Simulation summary

SiO₂ over Si₃N₄, O vacancy (charge +2; 0.4 Å into the amorphous Si3N4 from the interface; nearest its centre are Si at 2.2 Å, O at 2.3 Å and N at 2.6 Å) in a stack
functional: PBEsol on HSE06 geometries
remark: atoms' shifts narrowly missed their lab check; one small model of the interface
change in initial-state N 1s binding energy caused by the defect at one atom 2.8 Å from its centre: 1.00 eV
change in initial-state O 1s binding energy caused by the defect at one atom 2.9 Å from its centre: 0.90 eV
change in initial-state O 1s binding energy caused by the defect at one atom 3.0 Å from its centre: 2.37 eV
change in initial-state N 1s binding energy caused by the defect at one atom 3.0 Å from its centre: 1.01 eV
change in initial-state Si 2p binding energy caused by the defect at one atom 3.1 Å from its centre: 1.49 eV
change in initial-state N 1s binding energy caused by the defect at one atom 3.1 Å from its centre: 0.94 eV

ordered Sc₀.₁₂₅Al₀.₈₇₅N (Cm, No. 8), hafnium on the scandium site, ordered alloy, chemical potentials referenced to the elemental phases
functional: r²SCAN with HSE06 band edges
remark: not checked against measurements
formation energy for EF in the middle of the band gap: 0.12 eV
equilibrium charge state for a mid-gap Fermi level: 1 e

silver (Fm3̄m, No. 225), tellurium replacing silver at the intrinsic stacking fault on the (111) plane, vs. its position in the bulk host
functional: r²SCAN (VASP)
remark: not checked against measurements
site energy at 1.2 Å from the fault center (hexagonal stacking): -0.066 eV
segregation energy in a cubic-stacked layer 3.6 Å from the fault centre: -0.034 eV
segregation energy in a cubic-stacked layer 5.9 Å from the fault centre: -0.009 eV
segregation energy in a cubic-stacked layer 10.7 Å from the fault centre: -0.002 eV

α-Al2O3 (R-3c), Mg on Al's site next to interstitial H, charge -1, spin 1/2, about C3 symmetry, nucleus: O with 3 Al at 1.82 to 1.91 Å and 1 Mg at 1.99 Å, 2.1 Å from the atom with the most spin, mean of 3 alike
functional: DD-PBE0 on HSE06 geometries
remark: this charge is never the stable one
isotropic hyperfine parameter a for ¹⁷O: -33.7 MHz
¹⁷O dipolar hyperfine coupling T (A∥ = a_iso + 2T): -8.14 MHz
net spin within the atom's Voronoi cell: 0.043 electrons

substitutional Sn at a lattice site 0.7 Å below the stepped Ir(211) surface
functional: r²SCAN+rVV10 on rescaled rev-vdW-DF2 geometries
remark: the same calculation in rev-vdW-DF2 missed its lab check on pure metals
substitution energy E_sub (Sn from solid α-Sn, Ir to solid Ir): -1.57 eV
segregation energy relative to the equivalent site 4.6 Å below the surface (negative if this site is favored): -2.25 eV

OH-functionalized amorphous InGaZnO₄ (6.9 groups/nm²), reaction O-GaCl2* + H2O → O-GaCl(OH)* + HCl (co-reactant's ligand exchange; following O-H* + GaCl3 → O-GaCl2* + HCl; the grafted Ga is bonded to one O and one OH of the surface), cell area 1.16 nm²
functional: rev-vdW-DF2//r²SCAN+rVV10
remark: not checked against measurements; one patch of a glass that a learned potential made
energy change on reactant adsorption (adsorbed minus separated): -0.81 eV
E(separated products) − E(separated reactants): 0.68 eV
reaction energy ΔE at the best site sampled, with reactants and products at infinite separation: 0.50 eV
reaction energy ΔE from non-interacting reactants to adsorbed products, desorption not included: 0.25 eV
desorption energy of the gaseous byproduct: 0.44 eV

gaseous La(SMe)3, name: tris(methanethiolato)lanthanum
functional: ωB97X-D3(BJ)
zero point energy (ZPE): 3.185 eV

gaseous InCl2(OMe), name: dichloro(methoxo)indium
functional: ωB97M-V//ωB97X-D3(BJ)
O(2p) character of the hole left by vertical ionisation: 75 %
H(1s) character of the hole left by vertical ionisation: 13 %
C(2p) character of the hole left by vertical ionisation: 6 %
r.m.s. radius of the orbital that loses an electron on vertical ionisation: 1.4 angstrom

Ni/Si-terminated NiSi(111) with one Ni atom 0.5 Å below the surface replaced by W, indices refer to a cell with b < a < c
functional: r²SCAN+rVV10 on rescaled rev-vdW-DF2 geometries
remark: the same calculation in rev-vdW-DF2 missed its lab check on pure metals
substitution energy of W for Ni relative to solid W and ferromagnetic bulk Ni: 2.30 eV
segregation energy relative to the equivalent site 4.0 Å below the surface (negative if this site is favored): 0.27 eV

amorphous 1:1:2 indium-gallium-zinc oxide, Zn atom (neighbours O at 2.00, 2.07, 2.09 and 2.15 Å; H at 1.66 Å; nearest metal Zn at 2.85 Å; 1.66 Å from the defect) at interstitial H (charge -1; as H on metal; nearest metals Zn at 1.7 Å, Zn at 1.7 Å, Ga at 2.5 Å, Zn at 3.0 Å and Ga at 3.2 Å)
functional: LAK on r²SCAN geometries
remark: such values missed their lab check; a learned potential made the glass; usually not the lowest form at this charge
⁶⁷Zn C_Q: 26.5 MHz
electric field gradient asymmetry parameter: 0.33

clean Mo(110), F atom (bonded to W) of intact adsorbed WF6, adsorption density 0.89 nm⁻²
functional: r²SCAN ΔSCF on r²SCAN+rVV10 geometries
remark: its lab check passed, but had no case like this; partly dissociated, with a bond stretched by over 18%; at best metastable, as a reacted form is lower
F 1s binding energy (referenced to the Fermi level, calibrated to one measured line): 683.40 eV

an O vacancy near the interface of amorphous ZrO2 on amorphous Al2O3, 5.6 Å into the amorphous ZrO2 from interface 2, at a site bonded to 3 Zr
functional: HSE06
remark: one site in one model; a nearby site is lower; a lower state of another sort isn't counted; the defect moves or rebonds away from this site; includes a wider rearrangement of the stack; not converged with the cell's size; a lower structure may be missing; this method missed its lab check
Hubbard U of the defect level, U_eff, with q = +1 as the middle charge state: 0.64 eV

the gas-phase dissociation CFClI⁻ → CFCl⁻ + I
functional: ωB97M-V//ωB97X-D3(BJ)
remark: not checked against measurements
dissociation energy at 0 K: 2.42 eV

wurtzite AlN(0001) capacitor with Ru(0001) electrodes under short-circuit boundary conditions, 8 cation planes thick, hcp Ru strained to fit the film, abrupt single-domain model
functional: r²SCAN+rVV10
remark: not checked against measurements
zero-field surface-normal polarization of the local structure at mid-thickness (layered hexagonal P6₃/mmc phase taken as P = 0): 135.6 μC/cm²
out-of-plane strain εzz in the middle of the film (vs. bulk at the same in-plane lattice constants): 0.0 %
bulk-averaged out-of-plane polar cation–anion offset Δz_bulk: 0.59 angstrom

indium phosphide (F4̄3m, No. 216), ordered substitutional alloy with Ga occupying 1/4 of the In sites, In₃GaP₄ (P4̄3m), uncharged cell, stretched in the [111] direction with all other strains free to relax
functional: r²SCAN
true tensile stress at 1% strain: 1.23 GPa
true tensile stress at 2.5% strain: 3.03 GPa
true tensile stress at 5% strain: 5.91 GPa
true tensile stress at 7.5% strain: 8.48 GPa
true tensile stress at 10% strain: 10.6 GPa
true tensile stress at 12.5% strain: 12.1 GPa

wurtzite AlN with Sc on 33.3% of the cation sites, with the dopants filling adjacent basal planes in turn, stress-free, Al32Sc16N48 cell, single domain
functional: LDA
piezoelectric charge constant d33: 12.5 pm/V
piezoelectric charge constant d31: -5.1 pm/V
piezoelectric charge constant d15: -5.6 pm/V
substrate-clamped piezoelectric response d33,f along c: 7.16 pm/V